Calculated properties

r2SCAN gives γ-yttrium pyrosilicate a bulk modulus K of 143 GPa. Experimentally, it has a bulk modulus of 112 GPa (γ, ceramic).
r2SCAN+U gives LiCrPO4 (P21/m) a net magnetization of 0.00 μB/atom.
HSE06 gives Ag2HgGeSeS3 (Cm) (carriers: electrons) a HSE06 electron effective mass along the lightest direction of 0.16 mₑ, a maximum eigenvalue of the electron effective mass tensor at the HSE06 level of 0.18 mₑ, an assured electron density-of-states effective mass (HSE06) of 0.16 mₑ, an electron complexity factor (HSE06) of 0.9, an assured n-type complexity factor calculated with the HSE06 hybrid functional of 0.9 and a HSE06 minimum direct CB1–CB2 splitting near the CBM of 2.06 eV.
HSE06 gives AgCuCdSiTe4 (I-4) a calculated bandgap energy of 1.17 eV.